formula  case  theory  remark  A$_{iso}$(¹⁷⁷Hf) [MHz]  ¹⁷⁷Hf dipolar HFC A$_{dip}$ (A∥ = A$_{iso}$ + 2A_dip) [MHz]
monoclinic HfO$_2$  Ta incorporated on the Hf sublattice next to Mg incorporated on the Hf sublattice, charge 0, spin 1/2, about C1 symmetry, nucleus: Hf with 7 O at 2.03 to 2.21 Å, 2.17 Å from the atom with the most spin  HSE  this charge is never the stable one; the isotropic part lacks core polarization  -19.1  -0.88